DFT results

Sc2InAl2N5 in R3m, neutral antisite Al on the In sublattice (Al_In), 40-atom supercell, referenced to the pure elements; PBE (remark: doubtful: it includes the strain energy of another functional's geometry); defect formation energy: -3.09 eV
TiSi2C3 in I-4m2, neutral Ti monovacancy (V_Ti), 54-atom supercell; r2SCAN (remark: doubtful); net spin moment of the cell: 2 μB
GeSi2N4(010) slab in P2_1/m, film thickness 4.5 Å; revTPSS (remark: doubtful: it includes the strain energy of another functional's geometry); surface energy: 2.62 J/m2
rock-salt strontium telluride in Fm-3m; LAK (remark: doubtful: it includes the strain energy of another functional's geometry); energy of formation: -1.90 eV/atom
Ba2ZrS4(100) slab in I4/mmm, film thickness 4.9 Å; HSE06@PBE; electron affinity: 2.51 eV
Al2AsSb(11-20) slab in P3m1, film thickness 10.4 Å; r2SCAN; ionization energy: 5.24 eV
zirconium titanate (ZrTiO4) in Pc, (010) face, film thickness 9.9 Å; PBEsol; mean distance to the nearest neighbour: 1.893 Å; distance between the film's outermost nuclei: 9.627 Å; shortest distance between two atoms: 1.777 Å
NaBiZrTiO6 in Cm; MACE-MPA-0 (machine-learned potential); energy of formation: -2.59 eV/atom
La3Al2GaO9 in P-3m1, neutral Al monovacancy (V_Al), 45-atom supercell; WC; net spin moment of the cell: 3 μB; largest spin moment on one atom: 0.380 μB
InGaSe2 in P6_3mc, two-dimensional (2D) nanosheet, layer count 1; HSE06@PBE (remark: doubtful); electron affinity: 4.15 eV
LiPbOI(010) slab in C2/m, film thickness 6.1 Å; PBE; mean distance to the nearest neighbour: 2.146 Å; distance between the film's outermost nuclei: 5.296 Å; shortest distance between two atoms: 1.793 Å
Sb2Se2Te in R-3m, As atom occupying a Te lattice site (As_Te), sublattice concentration 1/7; revPBE+D3(BJ) (remark: doubtful: it includes the strain energy of another functional's geometry); substitution energy: 0.72 eV
tin diselenide (SnSe2), neutral antisite Se on the Sn sublattice (Se_Sn) in a sheet, 36-atom supercell; LDA; ionization energy: 6.26 eV
NiCoB2 in P21/m; PBEsol; energy of formation: -0.39 eV/atom
Hf2S3Se in Cm, sheet, 2 layers; rVV10; mean electron mass: 0.39 m_e
Ti3Ta3C4Si2 in P3m1, Hf substituting for Ta (site 3 of 3), 1 in 12; PBE; substitution energy: -0.28 eV